Computed values

RPBE run on single Ru adatom at a B step (with a triangular microfacet) of fcc Co(111) (remark: the same calculation in r2SCAN+rVV10 missed its lab check on barriers) finished: Ehrlich-Schwoebel (ES) barrier, exchange mechanism, as descent saddle minus terrace saddle = 0.110 eV
RPBE run on a single Co adatom at an A step (with a square microfacet) of Zr(0001) (remark: the same calculation in r2SCAN+rVV10 missed its lab check on barriers; functionals disagree on its spin; the slab's magnetism may be an artefact) finished: Ehrlich-Schwoebel (ES) barrier, exchange mechanism, as descent saddle minus terrace saddle = -0.059 eV